Computed values

- OH-terminated amorphous HfO<sub>2</sub> (6.7 OH nm⁻²), reaction HfCl4 → HfCl3* + Cl* at a full inhibitor layer of FC6H4NH2 (bound by FC6H4NH2 + OH* → C6H5NF* + H2O; 3.3 per nm²), less one molecule per cell,, 1.19 nm² supercell: r2SCAN+rVV10 (remark: not checked against measurements; one patch of a glass that a learned potential made) E<sub>TS</sub> relative to the separated reactants -1.54 eV, E<sub>a</sub> from the adsorbed state 1.23 eV, ΔE<sub>TS</sub> = E<sub>TS</sub>(with inhibitor) − E<sub>TS</sub>(without inhibitor), best site on each surface 0.73 eV, reaction energy from the separated reactants to the adsorbed products -1.89 eV